Crystal & Space group & Case & Functional & Remark & Result & lab value \\
\hline
Pb₂HfTiO₆ & I4/m & - & DFT (PBEsol) & - & volumetric mass density 9.532 g/cc; average nearest-neighbor distance ⟨dNN⟩ 2.110 Å; length of lattice vector a 5.638 Å; cell length c 8.076 Å; mean nearest-neighbour (NN) distance of lead for a coordination number of 12 2.837 Å & - \\
CoNiSi4 & P4/mmm & (101) surface, 6.2 Å film & DFT (PBE) & doubtful & electronic density of states near the Fermi level (within about 0.2 eV) 0.233 states/eV per atom & - \\
PbF₄ (lead tetrafluoride) & I4/mmm & 2D form, 3-layer stack & DFT-LDA & - & conduction-band effective mass 0.75 m_0 & - \\
rhombohedral BFO & R3c & Cd_Fe center, 1 of 6 replaced & DFT (PBE) & doubtful & calculated largest energy gap near the Fermi level 0.240 eV & - \\
NbSe₂ (niobium diselenide) & P6₃/mmc & 2D form, 1 ML & PBE+D3(BJ) & - & cleaving energy 0.7 J/m² & - \\
LuF₃ (lutetium trifluoride) & P3̄m1 & Zr_Lu center, +1.2% (0001) epitaxial strain, dopant fraction 1/9 & DFT (PBE) & doubtful & substitution energy 3.6 eV & - \\
CaYAsS(110) surface & P4/mmm & film 11.4 angstroms in thickness & DFT (PBE) & - & CBM depth below vacuum 3.6 eV & - \\
Ta₂GaC MAX phase & P6₃/mmc & B_C center, 1 of 8 replaced & DFT (PBEsol) & doubtful & substitution energy 0.1 eV & - \\
Pb₂SnSe₃(100) surface & I4/mmm & film 6.4 angstroms in thickness & r2SCAN+rVV10 & - & workfunction 4.2 eV & - \\
NiZnSn₂ & P3̄m1 & with -2% equibiaxial strain applied parallel to (0001) & rev-vdW-DF2 & - & electronic density of states near the Fermi level (within about 0.4 eV) 0.405 states/eV per atom & - \\
Ta₂WMo₂(100) surface & C2/m & film 19.6 angstroms in thickness & DFT (PBEsol) & doubtful: it includes the strain energy of another functional's geometry & surface energy 3.4 J/m² & - \\
Zr3MoC4 & C2/m & (010) surface, 6.5 Å film & r2SCAN+rVV10 & doubtful: it includes the strain energy of another functional's geometry & surface energy 3.2 J/m² & - \\
ZrCl₃ (zirconium trichloride) & P6₃/mcm & V_Cl⁰ center, periodic cell with 24 atoms & PBE+D3(BJ) & doubtful & electronic density of states near the Fermi level (within about 0.4 eV) 0.418 states/eV per atom & - \\
HfZrSnS₆ & P3m1 & Se_S center (site 2 of 6), 1 of 24 replaced & HSE06@PBE & - & calculated largest energy gap near the Fermi level 1.704 eV; calculated electronic gap between occupied and empty levels 1.704 eV & - \\
ordered Hf₀.₅Zr₀.₅Se₃ & - & 2D form & DFT (PBEsol) & - & calculated band gap 0.2 eV & - \\
MgCdZn₄O₆ & P3m1 & Mn_Zn center (site 2 of 4), 25% Mn doping & PBE0 & - & M_tot per cell 5 μ_B; maximum spin magnetic moment on a single atom 4.521 μ_B & - \\
WFe₂Al & Fm3̄m & - & DFT (PBE) & not the ground state & electronic density of states near the Fermi level (within about 0.2 eV) 0.794 states/eV per atom; average Fermi velocity 1.831 10⁵ m/s; spin polarization near EF 89.75 %; maximum spin magnetic moment on a single atom 0.532 μ_B & - \\
ordered Al₀.₂₅Ga₀.₇₅N & P4̄3m & - & r2SCAN meta-GGA & - & εs 9 & - \\
ordered GaAs₀.₂₅P₀.₇₅ & P4̄3m & - & PET-MAD-S 1.6 (machine-learned potential) & - & transverse elastic wave velocity in the polycrystal 3.245 km/s; elastic-constant Debye temperature TD 389.1 K & - \\
Sc₂F₃Br₃ & R3 & 2D form, 2-layer stack & DFT-LDA & doubtful & ionization potential (IP) 5.9 eV & - \\
Ba₃Al₃SiGe₂ & R32 & - & optB88-vdW & doubtful: it includes the strain energy of another functional's geometry & formation enthalpy -0.5 eV per atom & - \\
ZrTiGe₂O₈ & Immm & Ti_Zr⁰ center, relative to the pure elements, supercell of 48 atoms & r2SCAN meta-GGA & - & formation enthalpy 0.7 eV & - \\
Cr₅Te₅S₃ & Cm & - & DFT (PBEsol) & - & formation enthalpy -0.3 eV per atom & - \\
CoCu2 & P-3m1 & (0001) surface, 19.0 Å film & DFT (PBE) & - & electronic density of states near the Fermi level (within about 0.2 eV) 0.831 states/eV per atom; spin polarization near EF -58.79 %; maximum spin magnetic moment on a single atom 1.615 μ_B & - \\
RuNiGe₂(001) surface & P2₁/m & film 18.9 angstroms in thickness & r2SCAN meta-GGA & - & workfunction 4.6 eV & - \\
PdNiSi4 & R-3m & (11-20) surface, 3.9 Å film & DFT (PBEsol) & - & surface energy 1.2 J/m² & - \\
Ga3AlO6 & R3 & neutral Ga-on-Al antisite, 40-atom cell, from the pure elements & DFT (PBE) & - & formation enthalpy 3.0 eV & - \\
HfMoO₅ & Cm & - & DFT (PBEsol) & - & mean atomic volume 14 Å³ per atom & - \\
MgCdAl₄S₈ & F4̄3m & - & PET-OMAD-S (machine-learned potential) & - & Poisson's ratio (Voigt–Reuss–Hill average) 0.338; longitudinal wave speed cL in a polycrystal 6.228 km/s; transverse elastic wave velocity in the polycrystal 3.081 km/s; elastic-constant Debye temperature TD 386.1 K & - \\
Pt & R-3m & neutral C interstitial, under +2.4% of biaxial strain in the (111) plane, 27-atom cell & DFT (PBE) & - & electronic density of states near the Fermi level (within about 0.4 eV) 1.299 states/eV per atom & - \\
C54-titanium disilicide & - & - & optB86b-vdW & doubtful: it includes the strain energy of another functional's geometry & formation enthalpy -0.6 eV per atom & formation enthalpy -42.9 kcal/mol (298 K) \\
ScBiSSeTe & - & 2D form & DFT-LDA & - & average nearest-neighbor distance ⟨dNN⟩ 2.714 Å; separation of the outermost nuclei along the surface normal 6.676 Å; length of lattice vector a 3.918 Å; lattice parameter b 6.917 Å; mean nearest-neighbour (NN) distance of bismuth for a coordination number of 6 2.898 Å; mean nearest-neighbour (NN) distance of scandium for a coordination number of 6 2.730 Å & - \\